Calculated properties

Formula & Space group & Case & Theory & Result \\
\hline
tetragonal silver tetraiodomercurate & I$\bar{4}$ & biaxially strained by +2.4% in the (001) plane & PBE & total energy per atom referenced to zero strain 2.082 meV per atom; mean in-plane stress (negative in compression) 0.323 GPa \\
rhombohedral AlScGaInO$_{6}$ & R3 & ε_[0001] = +1%, uniaxial & PBEsol & total energy per atom referenced to zero strain 0.662 meV per atom; uniaxial stress σ (positive in tension) 2.281 GPa \\